Calculated properties

r²SCAN gives the Σ97 (978)[11-2] symmetric tilt grain boundary in bcc W a shortest W-W distance of 2.43 Å.